DFT results

A surface Hf atom (bonded to 6 O, and to O of the adsorbate; 1.3 Å below the adsorbate-free surface's top heavy atom) beside intact adsorbed H2O2 on bare monoclinic HfO2(-111) (coverage 0.76 per nm²) was studied in r2SCAN ΔSCF on r2SCAN+rVV10 geometries (remark: its lab check passed, but had no case like this; at best metastable, as a reacted form is lower; less sure for a transition metal in a compound), where its Hf 4f7/2 chemical shift referenced to the substrate's own Hf 4f7/2 line equals 0.02 eV, its initial-state part of BE(Hf 4f7/2) − BE(substrate Hf 4f7/2) equals -0.08 eV and its final-state contribution to the Hf 4f7/2 core-level shift relative to the substrate peak equals 0.10 eV.